transition-state theory on optB88-vdW//r2SCAN+rVV10 gives the reaction O-[C5H13O2Si]* + Hf(NEtMe)4 → O-Hf(NEtMe)3* + [C5H13O2Si]NEtMe* (Hf(NEtMe)4 = tetrakis(ethylmethylamido)hafnium) at a full inhibitor layer of trimethoxy(propyl)silane (bound by Si(nPr)(OMe)3 + H* → SiC5H13O2* + CH4O; 2.5 per nm²), less one molecule per cell, on amorphous HfO2 with 6.7 OH per nm² (1.19 nm² cell, gas at 10 Pa) (remark: not checked against measurements; a by-product's leaving isn't counted; an unconfirmed saddle; crowded by its periodic images; one patch of a glass that a learned potential made; other bonds change too; the product can fall back, so it assumes a further step that takes 1 s; with estimated vibrations) a base-10 logarithm of the per-site net rate in s⁻¹ at 250 °C, assuming no competing reactions of -13.7 and a base-10 logarithm of the per-site net rate in s⁻¹ at 350 °C, assuming no competing reactions of -14.4.